{"compound": "α-B", "system": "(0001) surface, B termination above B and B, from the bulk band edges", "method": "HSE", "ionization potential [eV]": 6.05}
{"compound": "MnPtTeO6", "space_group": "P-31c", "system": "(0001) surface, ending in half a plane of Mn over 3 O, from the bulk band edges", "method": "r²SCAN+U", "ionization potential [eV]": 6.47}
{"compound": "CuMgZnF6", "space_group": "P4_2nm", "system": "(0 0 1) surface, ZnF2 termination above MgF2, from the bulk band edges", "method": "HSE", "electron affinity (EA) [eV]": 3.60}
{"compound": "scheelite-type ScVO4", "space_group": "I4_1/a", "system": "(1 0 1) surface, ScO termination above O", "method": "r²SCAN", "outward shift δz of outer O atoms with respect to mid-slab [Å]": 0.25, "outward shift δz of outer Sc atoms with respect to mid-slab [Å]": -0.37}
{"compound": "Mg6Ir", "space_group": "Cmcm", "system": "(1 1 1) surface, Mg termination above Mg, Mg, Mg and Ir", "method": "r²SCAN", "outward shift δz of outer Mg atoms with respect to mid-slab [Å]": -0.14}
{"compound": "Y3Ir2PdIn2Sn", "space_group": "Amm2", "system": "(0 1 0) surface, a half layer of In termination above Ir", "method": "r²SCAN", "work function [eV]": 3.83}
{"compound": "Zn3TeS2", "space_group": "Cc", "system": "S vacancy, site 4a at 0.4 0.26 0.64", "method": "r²SCAN with HSE06 band edges", "(+2/0) level relative to the valence band maximum [eV]": 1.20, "(+2/0) level's depth below the conduction band minimum [eV]": 1.38, "(0/-2) level relative to the valence band maximum [eV]": 1.95, "(0/-2) level's depth below the conduction band minimum [eV]": 0.63}
{"compound": "CeCu2Cl6", "space_group": "R3", "method": "r²SCAN+rVV10", "minimum Cu–Cl interatomic distance [Å]": 2.21, "minimum Ce–Cl interatomic distance [Å]": 2.66}
{"compound": "diamond cubic Si", "space_group": "Fd-3m", "system": "B on Si's site next to S on Si's site", "method": "r²SCAN", "binding energy of the complex (B_Si^-1 + S_Si^+2 -> (B_Si-S_Si)^+1, positive if bound) [eV]": 0.72, "binding energy of the complex (B_Si^-1 + S_Si^+1 -> (B_Si-S_Si)^0, positive if bound) [eV]": 0.42}
{"compound": "Ba(FexIr1−x)2P2 (x = 0.25)", "space_group": "I4/mmm", "system": "random solid solution", "method": "r²SCAN", "average magnitude of the local Fe spin moment (atomic spheres) [μ_B]": 0.77}
{"compound": "SiN2", "space_group": "Pa-3", "system": "(2 0 1) surface, N termination above N and 2 Si", "method": "r²SCAN", "surface energy σ [J/m^2]": 3.45}
{"compound": "K5BiO", "space_group": "Immm", "method": "r²SCAN+rVV10", "mean atomic volume [Å3/atom]": 33.7}
{"compound": "D019 MoRh3", "space_group": "P63/mmc", "system": "(0001) surface, ending in MoRh3 over MoRh3", "method": "r²SCAN", "surface energy σ [J/m^2]": 2.54}
{"compound": "Nb3As", "space_group": "P42/n", "system": "(100) surface, ending in Nb over As", "method": "r²SCAN", "outward shift δz of outer Nb atoms with respect to mid-slab [Å]": -0.47}
{"compound": "Cu2CdGeTe2.5Se1.5", "space_group": "I-42m", "system": "random solid solution", "method": "r²SCAN+rVV10", "average Cu–Te bond length [Å]": 2.55, "average Cu–Se bond length [Å]": 2.41, "average Cd–Te bond length [Å]": 2.81, "average Cd–Se bond length [Å]": 2.67, "average Ge–Te bond length [Å]": 2.61, "average Ge–Se bond length [Å]": 2.44}
{"compound": "Rb2Li2GeO4", "space_group": "P-1", "system": "(010) surface, ending in O over Rb", "method": "r²SCAN", "surface energy σ [J/m^2]": 0.50}
{"compound": "ordered W0.5Mo0.5Se2", "space_group": "P-6m2", "system": "Se_W, in the growth environment that most promotes this defect", "method": "r²SCAN+rVV10 with HSE06 band edges", "remark": "further charges may be stable", "midgap formation energy [eV]": 3.00}
{"compound": "alpha-CaZn2(PO4)2", "system": "(0 0 1) surface, O termination above Zn, from the bulk band edges", "method": "r²SCAN", "ionization potential [eV]": 8.18}
{"compound": "KPO2F2", "space_group": "Pnma", "system": "(2 1 0) surface, F termination above OF, from the bulk band edges", "method": "r²SCAN", "electron affinity (EA) [eV]": 1.46}
{"compound": "Mg6Se5S", "space_group": "C2/m", "system": "V_Se, 4g position, fractional coordinates 0, 0.33, 0, growth environment where the defect forms most readily", "method": "r²SCAN with HSE06 band edges", "remark": "further charges may be stable", "defect formation energy at the valence band maximum (q = +2) [eV]": -2.83, "defect formation energy at the valence band maximum (q = +1) [eV]": -0.70, "defect formation energy at the valence band maximum (q = 0) [eV]": 1.61}
{"compound": "h-BN", "space_group": "P63/mmc", "system": "interstitial H next to interstitial H", "method": "HSE", "(0/-2) level relative to the valence band maximum [eV]": 4.88, "(0/-2) level's depth below the conduction band minimum [eV]": 0.67}
{"compound": "ZnO", "system": "Si_Zn–V_O", "method": "HSE", "binding energy of the complex (E_F at the CBM, positive if bound) [eV]": -1.16, "binding energy of the complex (neutral pair from neutral constituents, positive if bound) [eV]": -1.16}
{"compound": "sinoite (Si2N2O)", "system": "V_Si", "method": "HSE", "remark": "the host may rearrange around v_Si(-2); v_Si(-3) may not be converged; v_Si can rearrange into a lower defect", "(-2/-3) level relative to the valence band maximum [eV]": 3.80, "(-2/-3) level's depth below the conduction band minimum [eV]": 2.81}
{"compound": "MgIr4ZnGa2", "space_group": "P4/mmm", "system": "(001) surface, ending in half a plane of MgGa over 2 Ir", "method": "r²SCAN", "surface energy σ [J/m^2]": 2.32}
{"compound": "Zn2GaO2N", "space_group": "Cmc2_1", "system": "(1 0 0) surface, ZnO termination above GaN, from the bulk band edges", "method": "r²SCAN", "electron affinity (EA) [eV]": 4.26}
{"compound": "defect chalcopyrite ZnGa2Te4", "space_group": "I-4", "system": "Nd_Zn", "method": "r²SCAN+rVV10 with HSE06 band edges", "ZPL position for hole capture by a center of charge 0 [eV]": 1.41, "structural relaxation energy after a defect of charge 0 captures a hole [eV]": 0.39, "mean phonon energy E_ph for capture of a hole by the 0 charge state [meV]": 13, "Huang–Rhys factor S (lower bound, hole capture, q = 0)": 29.5, "crossing-point barrier for nonradiative multiphonon hole capture by the center in charge state 0 [eV]": 0.67, "emission peak energy for radiative hole capture in charge state 0 [eV]": 1.02}
{"compound": "2H-MoSeS", "space_group": "P6_3mc", "system": "V_Se", "method": "r²SCAN+rVV10 with HSE06 band edges", "N_unpaired (q = 0)": 0.00, "N_unpaired (q = -1)": 1}
{"compound": "La4Si2O7S3", "space_group": "I41/amd", "system": "S vacancy, site 4a at 0 0.75 0.12", "method": "r²SCAN with HSE06 band edges", "remark": "further charges may be stable", "ZPL position for hole capture by a center of charge +1 [eV]": 2.50, "structural relaxation energy after a defect of charge +1 captures a hole [eV]": 0.72, "mean phonon energy E_ph for capture of a hole by the +1 charge state [meV]": 42, "Huang–Rhys factor S (lower bound, hole capture, q = +1)": 17.1, "crossing-point barrier for nonradiative multiphonon hole capture by the center in charge state +1 [eV]": 1.11, "emission peak energy for radiative hole capture in charge state +1 [eV]": 1.78}
{"compound": "Hf3Al3C5", "space_group": "P63/mmc", "system": "(10-11) surface, ending in Hf (out of HfAlC) over Al (out of AlC), C, Al (out of HfAl2), C, C (out of AlC), Al (out of HfAlC), C, Hf, Hf, HfC (out of HfAlC), Al (out of AlC), C, C, HfAl (out of HfAl2), C, C (out of AlC) and HfAlC and, on the other side, ending in Al (out of AlC) over C, Al (out of HfAl2), C (out of AlC), Al (out of HfAlC), C, Hf, HfC (out of HfAlC), Al (out of AlC), C, HfAl (out of HfAl2), C, C (out of AlC), AlC (out of HfAlC) and C", "method": "r²SCAN", "mean E_surf [J/m^2]": 2.60, "average of the principal surface stresses (mean of both faces, tension positive) [N/m]": 2.6}
{"compound": "Zn3Mo2O9", "space_group": "P2_1/m", "system": "Ce_Zn, 2a site (0, 0, 0), most favorable growth conditions for the defect", "method": "r²SCAN with HSE06 band edges", "midgap formation energy [eV]": 1.27}
{"compound": "Ba2CaF6", "space_group": "Immm", "system": "interstitial Ca, in the growth that favours it most", "method": "r²SCAN with HSE06 band edges", "defect formation energy at the valence band maximum (q = +2) [eV]": -11.90}
{"compound": "Ca4Si2O7F2", "space_group": "P21/c", "system": "Cl on O's site, site 4e at 0.3 0.54 0.84, in the growth that favours it most", "method": "r²SCAN with HSE06 band edges", "defect formation energy at the valence band maximum (q = +1) [eV]": -2.32, "defect formation energy at the valence band maximum (q = 0) [eV]": 3.09, "defect formation energy at the valence band maximum (q = -1) [eV]": 7.96}